First-principles data

With r2SCAN+rVV10, we obtain for the reaction BH2* → BH* + H* (decomposition of an adsorbed fragment; the group's H moves to a surface C atom that is two bonds from its site) at two neighbouring top atoms (C-BH2 and bare C) on 4H-SiC(000-1) that is otherwise covered with H (0.98 nm² supercell) (remark: not checked against measurements) a reaction energy of -0.03 eV.

Calculations on the reaction PH3(g) → PH2* + H* (dissociative adsorption) at the two atoms of one dimer (bare Si and bare Si) on clean Si(001)-(2×1) with a single subsurface P dopant atom just under the site (2.36 nm² supercell) with HSE06-D3(BJ)//r2SCAN+rVV10 (remark: not checked against measurements; its electronic state is in doubt; the adsorbed state is at another site) yield a precursor-state adsorption energy before reaction (negative = bound) of -1.42 eV.

With harmonic transition-state theory on r2SCAN+rVV10//rev-vdW-DF2, we obtain for the reaction Ta(HCl)N* → TaN* + HCl* on N-terminated ε-TaN(10-11) (remark: the same calculation in rev-vdW-DF2 missed its lab check on barriers; freeing the products takes more than this barrier; only an estimate, as no saddle converged; a reactant or product has no intact minimum) a log10 k_fwd (s⁻¹) at 200 °C of 11.6, a log10 k_fwd (s⁻¹) at 300 °C of 11.9 and a log10 k_fwd (s⁻¹) at 400 °C of 12.0.

Calculations on B on Si's site next to a vacancy of O in Si2N2O [Cmc21] (charge 0, spin 1/2, about C1 symmetry) with PBEsol on HSE06 geometries yield a spin population summed over all B atoms of 0.03 electrons, a spin population summed over all N atoms of 0.28 electrons, a spin population summed over all O atoms of 0.03 electrons and a spin population summed over all Si atoms of 0.66 electrons.

With LAK on r2SCAN geometries, we obtain for a metal with a share of the trapped electrons at interstitial H (charge -1; with two electrons trapped on metals) in amorphous multicomponent oxide with In, Ga and Zn cations in a mole ratio of 1:1:2 (remark: such values missed their lab check; a learned potential made the glass; some sites may ionize in a larger cell; some sites include a lasting rearrangement of the glass; most sites are probably less stable than at charge +1) a mean absolute ⁶⁷Zn NQCC (C_Q) across 8 sites where that atom is Zn of 21.5 MHz, a minimum absolute nuclear quadrupole coupling constant C_Q of zinc-67 among 8 sites where that atom is zinc of 12.4 MHz, a largest absolute ⁶⁷Zn NQCC (C_Q) of 8 sites with Zn in that position of 30.5 MHz and a spread (1 s.d.) in the absolute value of the nuclear quadrupole coupling constant C_Q of ⁶⁷Zn among 8 sites where the atom is zinc of 5.8 MHz.

With r2SCAN-D4//ωB97X-D3(BJ), we obtain for the gas-phase electron-impact dissociative ionization e + PdCl2 → PdCl⁺ + Cl + 2e (remark: not checked against measurements) a thermochemical reaction threshold ΔE(0 K) of 12.27 eV.

With LDA on PBEsol geometries, we obtain for randomly distributed substitutional Si on Al sites in cubic Al [No. 225] (concentration of 5.8 per 100 host sites) an electronic density of states at the Fermi energy, N(E_F) of 0.41 states/(eV atom).

Calculations on the etch step (*Si)2(*SiF)Si• + CF4(g) → (*Si)2(*SiF)SiF + CF3(g) (the dangling bond taking F from CF4) on F-terminated Si(100)-(2×1), one F per dimer atom (1.18 nm² supercell) with transition-state theory on RPBE//r2SCAN+rVV10 (remark: r2SCAN+rVV10 missed its lab check on barriers; its electronic state is in doubt; semilocal DFT tends to lower or remove radicals' barriers) yield a log10 of the pseudo-first-order rate constant in s⁻¹ per free site, from the gas at 1 Torr and 25 °C of -17.2, a log10 of the pseudo-first-order rate constant in s⁻¹ per free site, from the gas at 1 Torr and 250 °C of -8.4 and a log10 of the pseudo-first-order rate constant in s⁻¹ per free site, from the gas at 1 Torr and 600 °C of -3.4.

Calculations on an O atom (neighbours Ga at 1.86 Å (which has 5 O), Ga at 1.91 Å (3 O), Ga at 1.95 Å (5 O); 2.29 Å from the defect) at an O vacancy holding one H (charge -1; as H on metal; the missing O was bonded to 3 Ga; nearest metals Ga at 1.9 Å, Ga at 2.0 Å, Ga at 2.6 Å, Ga at 3.2 Å and Ga at 3.4 Å) in amorphous indium-gallium oxide (1:5 In:Ga) with r²SCAN (remark: such values missed their lab check; a learned potential made the glass; metals trap two of the electrons, and in HSE06 such forms are almost never as stable as charge +1) yield an oxygen-17 quadrupolar coupling C_Q of 3.41 MHz and a quadrupolar asymmetry parameter η_Q of 0.39.

With HSE06 ΔSCF on r2SCAN+rVV10 geometries, we obtain for a C atom (in a molecule with no bond to the surface; bonded to 2 H and 2 C; one of 2 alike) of intact adsorbed 3-hexyne on amorphous SiO2 with 4.1 OH per nm² (coverage 0.69 per nm²) (remark: not checked against measurements; one small patch, and a learned potential made the glass; the surface is metastable, as it has a lower form) a core-level C 1s binding-energy shift (relative to C bonded to 2 H and 2 C in gaseous hexyne) of -0.14 eV.

With ωB97M-V//r2SCAN+rVV10, we obtain for the reaction O-H* + TiCl4 → O-TiCl3* + HCl (first ligand exchange) on hydroxylated wurtzite ZnO(10-10), with 3.0 terminal OH, 3.0 bridging OH and 3.0 H2O per nm² (1.34 nm² supercell) (remark: r2SCAN+rVV10 missed its lab check on barriers; a lower path may exist; other bonds change too) an E_a (relative to the adsorbed state) of 1.03 eV, an apparent activation energy (TS relative to the separated reactants) of -0.71 eV, a barrier for the back reaction of the adsorbed products of 0.85 eV and an overall reaction barrier, maximum energy rise from any state to a subsequent state, including product desorption of 1.03 eV.

With rev-vdW-DF2, we obtain for the reaction Ru(Me-amd)2(CO)2* + O* → Ru(Me-amd)(CO)2* + CH3NC(CH3)(O)NCH3* on Ru(10-11) (Me-amd: N,N'-dimethylacetamidinate) (remark: this method puts whole depositions too far uphill) a reaction energy relative to isolated adsorbed species, without coadsorbate interactions of -0.01 eV.

Calculations on polar orthorhombic (Pca21) HfO2 with Sn on 6.25% of the cation sites ((111) film at -2% biaxial strain, one quasi-random Hf30Sn2O64 cell, single domain, axis 1 the long one and 3 along the polarization as counted from fluorite) with GGA-PBEsol (remark: not checked against measurements) yield an elastic modulus C44 of 94 GPa, an elastic modulus C55 of 99 GPa and an elastic modulus C66 of 141 GPa.

With HSE06//r2SCAN+rVV10, we obtain for the removal of one surface atom as SiCl4(g) on reconstructed clean β-Si3N4(0001) surface after replacement of 2.0 N atoms per nm² with 3 Cl each (1.50 nm² supercell) (remark: not checked against measurements; a rebuilt layer, which a real surface needn't reach; an upper bound) an E_removal (easiest site found, any ligands from the surface) of 8.79 eV.

Calculations on polar orthorhombic (Pca21) ZrO2 with Y on 6.25% of the cation sites and compensating vacancies on 1.56% of the O sites (film orientation (001), -2% biaxial strain, Zr30Y2O63 simulation cell, one quasi-random structure) with r²SCAN (remark: not checked against measurements) yield a direction-averaged clamped-strain static permittivity of 24.5, a low-frequency dielectric constant along the growth direction at constant strain of 28.4, an average high-frequency dielectric constant ε_∞ of 4.96, a static dielectric tensor component ε_11 at fixed strain, with 1 along the long axis a of 20.3, a static relative permittivity ε_r along the b axis at constant strain of 24.6 and a static relative permittivity ε_r along the polar c-axis at constant strain of 28.4.

With LC-ωPBE-D3(BJ)/SMD//B3LYP-D4, we obtain for the aqueous cleavage of the Si-C bond of SiF-CH2 at a corner of the cage Si4(CH2)6, whose other corners bear H (a cluster model of SiC) by HF (plus 3 explicit H2O, etchant conc. 1 M, proceeding associatively) (remark: this method missed its lab check; in ωB97M-V/SMD it lies below a neighboring minimum, so is no barrier from that side; a structure keeps a stray imaginary mode) a Gibbs free energy of the first transition state (Si-F bond formation and 2 H transfers) relative to the separated reactants at 25 °C of 134.8 kJ mol⁻¹.